According to r²SCAN, GaAlP<sub>2</sub>(210) surface in No. 115 has a surface energy per unit area of 1.2 J m-2.
At the r²SCAN level, Fe<sub>3</sub>Ni<sub>12</sub>Ge(100) surface in No. 229 shows a surface energy per unit area of 2.5 J m-2.
According to r²SCAN, V<sub>6</sub>CoSi(312) surface in No. 200 (no spin) has a surface energy per unit area of 2.9 J m-2.
According to r²SCAN, the (010) surface of Hf2TaC3 in Pnma has a surface energy per unit area of 1.8 J m-2.
According to GGA-PBEsol, BaAl<sub>5</sub>(30-31) surface in No. 191 has a surface energy per unit area of 0.9 J m-2.
At the r²SCAN level, B2 ScAg(100) surface shows a surface energy per unit area of 1.4 J m-2.
At the r2SCAN+rVV10 level, the (112) surface of InGe2Sb in I-42d shows a surface energy per unit area of 0.7 J m-2.
At the r2SCAN+rVV10 level, Ag<sub>3</sub>BiTe<sub>4</sub>(110) surface in No. 10 (remark: perhaps lowered by a distortion) shows a surface energy per unit area of 0.3 J m-2.
At the r2SCAN+rVV10 level, PbSn<sub>3</sub>(201) surface in No. 115 shows a surface energy per unit area of 0.7 J m-2.
At the r²SCAN level, LuAg<sub>16</sub>In<sub>7</sub>B<sub>8</sub>S<sub>32</sub>(110) surface in No. 82 shows a surface energy per unit area of 0.4 J m-2.
According to r²SCAN, wolframite-type NiMoO<sub>4</sub>(120) surface in No. 13 has a surface energy per unit area of 0.9 J m-2.
At the r²SCAN level, the (100) surface of Fe8Co2Si in C2/m shows a surface energy per unit area of 2.5 J m-2.
According to r²SCAN, Be<sub>2</sub>SnGeP<sub>4</sub>(123) surface in No. 82 (remark: may be polar) has a surface energy per unit area of 1.1 J m-2.
According to r²SCAN, the (001) surface of Sr3ZnON2 in P4/mmm (remark: may be polar) has a surface energy per unit area of 0.8 J m-2.
According to r²SCAN, theta-TaN(11-20) surface in No. 187 has a surface energy per unit area of 3.5 J m-2.
At the r²SCAN level, the (210) surface of Ca3ZnO in Pm-3m shows a surface energy per unit area of 0.8 J m-2.
According to r²SCAN, BaAl<sub>2</sub>O(BO<sub>3</sub>)<sub>2</sub>(0001) surface in No. 155 (another cut) (remark: may be polar) has a surface energy per unit area of 2.2 J m-2.
At the r²SCAN level, Ag<sub>2</sub>Al<sub>2</sub>TeS<sub>3</sub>(11-1) surface in No. 5 shows a surface energy per unit area of 0.5 J m-2.
According to r²SCAN, the (102) surface of MnCoAl2 in P4/mmm has a surface energy per unit area of 1.9 J m-2.
According to r²SCAN, MgRh<sub>7</sub>(111) surface in No. 225 has a surface energy per unit area of 2.1 J m-2.
According to r²SCAN, Hf<sub>3</sub>Zn<sub>3</sub>O(311) surface in No. 227 has a surface energy per unit area of 1.7 J m-2.
At the GGA-PBEsol level, the (010) surface of eta2-CuAl in C2/m shows a surface energy per unit area of 1.4 J m-2.
According to r²SCAN, Ca<sub>3</sub>N<sub>2</sub>(0001) surface in No. 164 has a surface energy per unit area of 0.4 J m-2.
At the r²SCAN level, WMo(331) surface in No. 227 shows a surface energy per unit area of 3.5 J m-2.
At the r²SCAN level, 2H-AgInO<sub>2</sub>(11-20) surface in No. 194 shows a surface energy per unit area of 1.0 J m-2.
At the r²SCAN level, Ca<sub>2</sub>AgAu<sub>2</sub>(101) surface in No. 71 shows a surface energy per unit area of 0.8 J m-2.
At the r²SCAN level, Magnéli phase V<sub>4</sub>O<sub>7</sub>(120) surface shows a surface energy per unit area of 1.0 J m-2.
According to r²SCAN, Ba<sub>24</sub>TiSi<sub>7</sub>O<sub>40</sub>(112) surface in No. 119 has a surface energy per unit area of 0.8 J m-2.
According to r²SCAN, RbAu<sub>3</sub>Ga<sub>2</sub>(101) surface in No. 62 has a surface energy per unit area of 0.6 J m-2.
According to r2SCAN+rVV10, ScNbN<sub>2</sub>(001) surface in No. 123 has a surface energy per unit area of 1.8 J m-2.
At the r²SCAN level, the (10-11) surface of Hf2AgN in P63/mmc shows a surface energy per unit area of 1.8 J m-2.
At the r2SCAN+rVV10 level, RhSbAs(100) surface in No. 14 shows a surface energy per unit area of 1.3 J m-2.